First-principles data

compound & symmetry & theory & result \\
\hline
CaMg$_4$Au$_5$ & No. 123 & DFT-r2SCAN & 5d orbital population per Au atom (occupied states) 9.8; centroid of the occupied Au 5d PDOS (E$_F$ = 0) -4.96 eV \\
Ta6Ru5Pt & Immm & DFT-r2SCAN & 5d orbital population per Ta atom (occupied states) 3.8; centroid of the occupied Ta 5d PDOS (E$_F$ = 0) -3.11 eV; 4d orbital population per Ru atom (occupied states) 7.3; centroid of the occupied Ru 4d PDOS (E$_F$ = 0) -3.12 eV; 5d orbital population per Pt atom (occupied states) 8.8; centroid of the occupied Pt 5d PDOS (E$_F$ = 0) -4.46 eV \\
Pd2NiGa & Fmmm & DFT-r2SCAN & 4p orbital population per Ga atom (occupied states) 2.2; centroid of the occupied Ga 4p PDOS (E$_F$ = 0) -4.03 eV \\
TiGa$_3$ & No. 221 & DFT-r2SCAN & 3d orbital population per Ti atom (occupied states) 3.1; centroid of the occupied Ti 3d PDOS (E$_F$ = 0) -2.33 eV; 4s orbital population per Ga atom (occupied states) 1.0; centroid of the occupied Ga 4s PDOS (E$_F$ = 0) -7.13 eV; 4p orbital population per Ga atom (occupied states) 2.1; centroid of the occupied Ga 4p PDOS (E$_F$ = 0) -4.71 eV \\
Sc$_2$MgIn$_5$ & No. 55 & DFT-r2SCAN & 3d orbital population per Sc atom (occupied states) 2.0; centroid of the occupied Sc 3d PDOS (E$_F$ = 0) -1.64 eV; 5s orbital population per In atom (occupied states) 1.2; centroid of the occupied In 5s PDOS (E$_F$ = 0) -5.79 eV; 5p orbital population per In atom (occupied states) 2.3; centroid of the occupied In 5p PDOS (E$_F$ = 0) -3.23 eV \\
AgBi3O6 & Cmc21 & DFT-r2SCAN & 4d orbital population per Ag atom (occupied states) 9.5; centroid of the occupied Ag 4d PDOS (E$_F$ = 0) -3.57 eV; 6s orbital population per Bi atom (occupied states) 1.7; centroid of the occupied Bi 6s PDOS (E$_F$ = 0) -8.90 eV; 6p orbital population per Bi atom (occupied states) 1.3; centroid of the occupied Bi 6p PDOS (E$_F$ = 0) -4.39 eV \\
ScPd$_6$In & No. 123 & DFT-r2SCAN & 5p orbital population per In atom (occupied states) 1.9; centroid of the occupied In 5p PDOS (E$_F$ = 0) -3.67 eV \\
Y$_3$Fe$_2$Ga$_9$ & No. 71 & DFT-r2SCAN & 4p orbital population per Ga atom (occupied states) 2.3; centroid of the occupied Ga 4p PDOS (E$_F$ = 0) -3.60 eV \\
NbW$_2$Mo$_8$ & No. 12 & DFT-r2SCAN & 4d orbital population per Nb atom (occupied states) 4.2; centroid of the occupied Nb 4d PDOS (E$_F$ = 0) -2.67 eV; 5d orbital population per W atom (occupied states) 4.8; centroid of the occupied W 5d PDOS (E$_F$ = 0) -3.01 eV; 4d orbital population per Mo atom (occupied states) 5.2; centroid of the occupied Mo 4d PDOS (E$_F$ = 0) -2.86 eV \\
Hg$_2$SnSiAs$_4$ & No. 82 & r2SCAN+rVV10 & 4s orbital population per As atom (occupied states) 1.7; centroid of the occupied As 4s PDOS (E$_F$ = 0) -11.12 eV; 4p orbital population per As atom (occupied states) 3.9; centroid of the occupied As 4p PDOS (E$_F$ = 0) -3.17 eV \\
MgBeSi$_2$P$_4$ & No. 82 & DFT-r2SCAN & 3p orbital population per Si atom (occupied states) 2.4; 3p orbital population per P atom (occupied states) 3.9; phosphorus 3p band centre (filled states only, valence band top at zero) -2.65 eV \\
Ta3Ni5Sb5 & C2 & DFT-r2SCAN & 5p orbital population per Sb atom (occupied states) 3.6; antimony 5p band centre (filled states only, valence band top at zero) -3.36 eV \\
TcO$_2$F & No. 74 & DFT-r2SCAN & 4d orbital population per Tc atom (occupied states) 4.6; centroid of the occupied Tc 4d PDOS (E$_F$ = 0) -4.99 eV; 2p orbital population per O atom (occupied states) 4.7; centroid of the occupied O 2p PDOS (E$_F$ = 0) -5.14 eV; 2p orbital population per F atom (occupied states) 5.6; centroid of the occupied F 2p PDOS (E$_F$ = 0) -5.61 eV \\
Sr3Sn4Bi & I4/mcm & DFT-r2SCAN & 5s orbital population per Sn atom (occupied states) 1.6; centroid of the occupied Sn 5s PDOS (E$_F$ = 0) -6.89 eV; 5p orbital population per Sn atom (occupied states) 3.0; 6s orbital population per Bi atom (occupied states) 1.8; centroid of the occupied Bi 6s PDOS (E$_F$ = 0) -10.02 eV; 6p orbital population per Bi atom (occupied states) 4.5 \\
Sc$_3$ZrPt$_4$ & No. 139 & DFT-r2SCAN & 3d orbital population per Sc atom (occupied states) 1.8; centroid of the occupied Sc 3d PDOS (E$_F$ = 0) -3.08 eV; 4d orbital population per Zr atom (occupied states) 3.0; centroid of the occupied Zr 4d PDOS (E$_F$ = 0) -3.32 eV; 5d orbital population per Pt atom (occupied states) 9.0; centroid of the occupied Pt 5d PDOS (E$_F$ = 0) -3.91 eV \\
NbMoNi$_{14}$ & No. 123 & DFT-r2SCAN & 4d orbital population per Nb atom (occupied states) 4.4; centroid of the occupied Nb 4d PDOS (E$_F$ = 0) -3.66 eV; 4d orbital population per Mo atom (occupied states) 5.4; centroid of the occupied Mo 4d PDOS (E$_F$ = 0) -3.62 eV; 3d orbital population per Ni atom (occupied states) 8.8; centroid of the occupied Ni 3d PDOS (E$_F$ = 0) -2.18 eV \\
Sb$_4$O$_7$ & No. 2 & DFT-r2SCAN & 5s orbital population per Sb atom (occupied states) 1.4; antimony 5s band centre (filled states only, valence band top at zero) -6.41 eV; 5p orbital population per Sb atom (occupied states) 1.4; antimony 5p band centre (filled states only, valence band top at zero) -4.04 eV; 2p orbital population per O atom (occupied states) 5.0; oxygen 2p band centre (filled states only, valence band top at zero) -3.18 eV \\
Cu$_4$Zn$_5$Si & No. 12 & DFT-r2SCAN & 3d orbital population per Cu atom (occupied states) 9.8; centroid of the occupied Cu 3d PDOS (E$_F$ = 0) -3.76 eV; 3d orbital population per Zn atom (occupied states) 10; centroid of the occupied Zn 3d PDOS (E$_F$ = 0) -7.69 eV; 3p orbital population per Si atom (occupied states) 3.7; centroid of the occupied Si 3p PDOS (E$_F$ = 0) -4.14 eV \\
FeSb$_2$F$_{12}$ & No. 2 & r2SCAN+U+rVV10 & 3d orbital population per Fe atom (occupied states) 6.1; iron 3d band centre (filled states only, valence band top at zero) -3.28 eV; 5s orbital population per Sb atom (occupied states) 0.6; antimony 5s band centre (filled states only, valence band top at zero) -10.13 eV; 5p orbital population per Sb atom (occupied states) 0.8; antimony 5p band centre (filled states only, valence band top at zero) -6.75 eV \\
Fe$_3$Pt & No. 63 & DFT-r2SCAN & 3d orbital population per Fe atom (occupied states) 6.7; centroid of the occupied Fe 3d PDOS (E$_F$ = 0) -2.92 eV; 5d orbital population per Pt atom (occupied states) 9.0; centroid of the occupied Pt 5d PDOS (E$_F$ = 0) -4.23 eV \\
Cs$_3$LaAc$_2$S$_6$ & No. 12 & r2SCAN+rVV10 & 5f orbital population per Ac atom (occupied states) 0.5; actinium 5f band centre (filled states only, valence band top at zero) -1.84 eV; 3p orbital population per S atom (occupied states) 4.9; sulfur 3p band centre (filled states only, valence band top at zero) -0.80 eV \\
La$_2$ScPd$_2$ & No. 127 & DFT-r2SCAN & 4d orbital population per Pd atom (occupied states) 9.2; centroid of the occupied Pd 4d PDOS (E$_F$ = 0) -3.50 eV \\
C$_{18}$H$_{16}$N$_2$S$_3$ & No. 15 & r2SCAN+rVV10 & 2p orbital population per C atom (occupied states) 2.8; carbon 2p band centre (filled states only, valence band top at zero) -4.93 eV; 1s orbital population per H atom (occupied states) 0.7; hydrogen 1s band centre (filled states only, valence band top at zero) -5.64 eV; 2p orbital population per N atom (occupied states) 3.6; nitrogen 2p band centre (filled states only, valence band top at zero) -3.70 eV \\
Tl$_3$Y$_2$NpS$_6$ & No. 12 & r2SCAN+rVV10 & 6s orbital population per Tl atom (occupied states) 1.9; thallium 6s band centre (filled states only, valence band top at zero) -4.94 eV; 6p orbital population per Tl atom (occupied states) 0.9; 4d orbital population per Y atom (occupied states) 1.7; 6d orbital population per Np atom (occupied states) 1.9; 5f orbital population per Np atom (occupied states) 4.2 \\